Computed values

r²SCAN+rVV10 predicts that the band of the twist of CH2 bonded to C and Ru (mixed with the rock of CH2 bonded to C and Ru; 2 modes per cell) at the reacting site after the step O-H* + Ru(EtCp)(dmpd) → O-Ru(dmpd)* + EtCpH (dmpd = 2,4-dimethylpentadienyl) on α-cristobalite SiO2(101) with 4.9 single silanols per nm² (1.6 nm² cell) (remark: the product may have lower forms) has a contribution of the assigned motion to the band of 48 %.